Simulation summary

Calculations on orthorhombic NbW (Cmmm, no. 65) with r²SCAN+D3(BJ) yield a formation energy of -0.04 eV per atom.
Calculations on tetragonal PdB (I41/amd, no. 141) with HSE06 yield a theoretical electronic band gap of 0.00 eV.